amorphous SiO2 with an amorphous HfO2 overlayer, Hf atom (bonded to 7 O at 2.02 to 2.71 Å; bonded to the added O; 1.6 Å into the amorphous HfO2 from the interface) at interstitial O (charge 0; 1.8 Å into the amorphous HfO2 from the interface) in a stack
functional: PBEsol ΔSCF on HSE06 geometries
remark: atoms' shifts narrowly missed their lab check; one small model of the interface; includes a wider rearrangement of the stack; atoms move off their sites; the frozen core made Hf's shifts 21% too large in test molecules
core-level Hf 4f binding-energy shift (relative to the mean line inside the amorphous HfO2 without the defect): -0.03 eV
initial-state part of the Hf 4f shift (relative to the mean line inside the amorphous HfO2 without the defect): -0.12 eV
final-state (screening) part of the Hf 4f shift (relative to the mean line inside the amorphous HfO2 without the defect): 0.09 eV

transition state 3 of Si-N scission in the silicon nitride model cluster Si(NH2)2(OH)-NH2 by F⁻ in water, 3 further explicit waters, etchant at 1 mol/L, associative path; at this point: H transfer
functional: ωB97M-V/SMD//B3LYP-D4
Si-N Wiberg bond order (bond to the leaving group): 0.72
intrinsic atomic orbital charge on the central Si: 1.80 e
intrinsic atomic orbital charge on the leaving N: -1.02 e

Mo3Si (trimolybdenum silicide) (Pm-3n, #223), lithium diffusion via vacancies, substituting for Mo, as a complex with a vacant Mo site
functional: RPBE on r2SCAN geometries
remark: not checked against measurements
solute-vacancy binding energy (positive if they attract): 0.18 eV

a bilayer of H-MoSeTe (Se-Mo-Te from the bottom) on H-MoSeTe (Te-Mo-Se from the bottom) sliding from AbA BaB to AbA CbC stacking, sites lettered from the bottom, anions in capitals
functional: rev-vdW-DF2
remark: not checked against measurements; sensitive to the choice of valence shells
interlayer binding energy (in AbA BaB stacking): 22.74 meV/Å²
sliding barrier (out of AbA BaB stacking): 21.43 meV per unit cell
sliding barrier per area (out of AbA BaB stacking): 2.129 meV/Å²
sliding barrier (out of AbA CbC stacking): 12.98 meV per unit cell
peak interlayer shear stress (out of AbA BaB stacking): 480 MPa

anatase TiO2 (I41/amd), Y on Ti's site, net spin 2 μB at charge +1 and 1 μB at charge 0
functional: DFT-r2SCAN
remark: the same atoms are lower as another defect; such values missed their lab check
effective phonon energy (charge +1, along the +1/0 configuration coordinate): 32 meV
relaxation energy (charge 0, from the geometry of charge +1): 1.13 eV
Huang Rhys factor (charge 0, from the geometry of charge +1): 26
effective phonon energy (charge 0, along the +1/0 configuration coordinate): 38 meV

bare β-Ga2O3(010), ordered monolayer of the thiol C12H26S (R-SH → RS* + H*, R = dodecyl, H* on a surface anion), 1.46 molecules per nm², 1 per cell
functional: rev-vdW-DF2
remark: this kind of calculation missed its lab check; such tilts were far too large
tilt of the tails from the surface normal: 80 degrees

Mo2C (molybdenum hemicarbide) (Pbcn, #60), iron diffusion via vacancies, on the Mo site, paired with a V_Mo, axes a < c < b
functional: optB86b-vdW on r2SCAN geometries
remark: not checked against measurements; activation energies built on it missed their lab check
migration barrier (along [100]): 2.54 eV
upper bound on the migration barrier (in all three dimensions): 2.78 eV
top of the highest hop in which the guest moves (above the lowest guest-vacancy pair): 1.99 eV

aluminum cluster (n = 4) on a bare GaN(10-10) substrate, putative global minimum, unreacted with the surface
functional: r2SCAN+rVV10
remark: this method missed its lab check; the intact adatom is only metastable; the program warned about an electronic state
binding energy per atom against isolated adatoms (positive if bound): 0.59 eV
energy to detach one atom as an isolated adatom: 1.09 eV

polar orthorhombic hafnium dioxide (Pca2_1, #29), F_O–Ti_Hf center, charge -1, spin 1, on the O site with 3 Hf at a mean 2.10 Å, about C1 symmetry, nucleus: Hf with 7 O at 2.06 to 2.29 Å, 3.48 Å from the atom with the most spin
functional: DFT-HSE06
remark: hardly checked against measurements for such a metal; the electron may be partly the host's own; the isotropic part lacks core polarization
principal ¹⁷⁷Hf hyperfine value (smallest in size): 2.51 MHz
principal ¹⁷⁷Hf hyperfine value (middle in size): 2.70 MHz
principal ¹⁷⁷Hf hyperfine value (largest in size): 2.98 MHz

bare (110) face of InP, reaction H2O(g) → OH* + H* (dissociative adsorption; OH goes to the In atom and H to the P atom) at two bonded surface atoms (bare In and bare P), in-plane supercell area of 1.47 nm²
functional: transition-state theory on rev-vdW-DF2//r2SCAN+rVV10
remark: r2SCAN+rVV10 missed its lab check on barriers
log10 of the rate of crossing the barrier in s⁻¹ (from the gas at 1 Torr, per free site, 400 °C): -0.6
log10 of the rate of crossing the barrier in s⁻¹ (from the gas at 1 Torr, per free site, 550 °C): 0.0
log10 of the rate of crossing the barrier in s⁻¹ (from the gas at 1 Torr, per free site, 700 °C): 0.5
log10 of the rate constant of crossing the barrier in s⁻¹ (from the adsorbed state, 400 °C): 3.9
log10 of the rate constant of crossing the barrier in s⁻¹ (from the adsorbed state, 550 °C): 5.5
log10 of the rate constant of crossing the barrier in s⁻¹ (from the adsorbed state, 700 °C): 6.6

AlH(CH3)2_ad → AlH(CH3)_ad + CH3_ad on I-precovered Al3Ta(110) (Al-term., 5.7 I_ad/nm²), in-plane cell area 1.4 nm²
functional: r2SCAN+rVV10//rev-vdW-DF2
remark: the same calculation in rev-vdW-DF2 missed its lab check on clean surfaces' barriers; an adsorbed state may be short-lived; the layer rearranges into a higher form than its reference, and a lower one may exist; only an estimate, as no saddle converged; further bonds break past the saddle; the top lies below the separated reactants or products
activation barrier from the adsorbed reactant: 0.21 eV

In-Ga-Zn oxide (amorphous, 3:1:1 metal atomic ratio), Ga atom (bonded to 5 O; 3.36 Å from the defect) at an O vacancy holding one H (charge +1; as H on metal; the missing O was bonded to 3 In; nearest metals In at 2.0 Å, In at 2.1 Å, In at 2.3 Å, Zn at 2.8 Å and Ga at 3.3 Å)
functional: LAK on r2SCAN geometries
remark: such values missed their lab check; a learned potential made the glass; includes a lasting rearrangement of the glass
quadrupole coupling C_Q of ⁷¹Ga: 10.7 MHz